Within B3LYP-D4/C-PCM with 12 explicit outer waters, aqueous [NbO2(OH)3]²⁻ (trigonal bipyramidal, singlet) is found to have a mean bond length ⟨Nb–O_oxo⟩ of 1.815 angstrom, an average Nb–OH bond length of 2.051 angstrom, an avg. no. of H-bonds donated to outer H₂O of 1.5 and an avg. no. of H-bonds accepted from outer H₂O of 9.5.